Calculated properties

We ran r²SCAN on ordered AlTa0.5Nb0.5O4 (Cmmm, orthorhombic) and found that its average distance between Ta and its 6 nearest neighbours is 1.981 Å.
When ordered TaMoS2.5Se1.5 (Pm, monoclinic) is calculated with PBE+D3(BJ), the average distance between Ta and its 6 nearest neighbours is 2.498 Å.
When ordered Ta0.5Nb0.5As0.75P0.25 (P1, triclinic) is calculated with PBE, the average distance between Ta and its 6 nearest neighbours is 2.608 Å.
We ran PBE on Ti2TaVO8 (P1) and found that its average distance between Ta and its 6 nearest neighbours is 1.998 Å.